{"formula": "Cu2Sb-type MnAlGe(100)", "sg": "P4/nmm", "case": "9.6 Å film", "xc": "DFT (PBE)", "remark": "doubtful: it includes the strain energy of another functional's geometry", "surface energy σ [J/m²]": 1.37}
{"formula": "hcp Al(10-10)", "case": "9.8 Å film", "xc": "r2SCAN meta-GGA", "surface energy σ [J/m²]": 0.90, "measured": "Al (Fm-3m): mean surface energy = 1.08 J/m² (at the melting point)"}
{"formula": "ScCuS2(11-20)", "sg": "P3m1", "case": "7.5 Å film", "xc": "DFT (PBE)", "surface energy σ [J/m²]": 0.54}
{"formula": "PdNiSi2", "sg": "P21/m", "case": "(010) surface, 5.1 Å film", "xc": "MACE-MPA-0 (machine-learned potential)", "surface energy σ [J/m²]": 1.51}
{"formula": "ordered ZnSe0.5Te0.5(11-20)", "sg": "R3m", "case": "8.3 Å film", "xc": "PET-OMat-S+D3(BJ) (machine-learned potential)", "surface energy σ [J/m²]": 0.44}
{"formula": "MnFe(101)", "sg": "P4/mmm", "case": "7.9 Å film", "xc": "DFT (PBEsol)", "remark": "doubtful", "surface energy σ [J/m²]": 2.92}
{"formula": "antifluorite Mg2Sn(111)", "sg": "Fm-3m", "case": "7.9 Å film", "xc": "DFT (PBE)", "surface energy σ [J/m²]": 0.44}
{"formula": "MgBeO2(11-20)", "sg": "P3m1", "case": "13.5 Å film", "xc": "DFT (PBE)", "remark": "doubtful: it includes the strain energy of another functional's geometry", "surface energy σ [J/m²]": 0.47}
{"formula": "Ga4P2AsSb(11-20)", "sg": "R3m", "case": "10.0 Å film", "xc": "r2SCAN meta-GGA", "remark": "doubtful: it includes the strain energy of another functional's geometry", "surface energy σ [J/m²]": 0.62}
{"formula": "TiMo5(100)", "sg": "P2/m", "case": "11.0 Å film", "xc": "MACE-MPA-0 (machine-learned potential)", "surface energy σ [J/m²]": 3.30}
{"formula": "Zr2CN(110)", "sg": "P4/mmm", "case": "11.6 Å film", "xc": "AM05", "remark": "doubtful: it includes the strain energy of another functional's geometry", "surface energy σ [J/m²]": 1.68}
{"formula": "CoTi(110)", "sg": "Pm-3m", "case": "12.5 Å film", "xc": "DFT (PBEsol)", "remark": "doubtful", "surface energy σ [J/m²]": 1.92}
{"formula": "AuLiTe4(010)", "sg": "P2/c", "case": "8.8 Å film", "xc": "PBE+D3(BJ)", "remark": "doubtful: it includes the strain energy of another functional's geometry", "surface energy σ [J/m²]": 0.54}
{"formula": "K5Sr2As3(100)", "sg": "I4/mmm", "case": "8.1 Å film", "xc": "PET-OMat-S+D3(BJ) (machine-learned potential)", "surface energy σ [J/m²]": 0.49}
{"formula": "CuMnAs(100)", "sg": "P4/nmm", "case": "7.1 Å film", "xc": "MACE-MPA-0 (machine-learned potential)", "remark": "not the ground state", "surface energy σ [J/m²]": 0.81}
{"formula": "hexagonal Li3P(11-20)", "case": "6.3 Å film", "xc": "PBE+D3", "remark": "doubtful: it includes the strain energy of another functional's geometry", "surface energy σ [J/m²]": 1.07}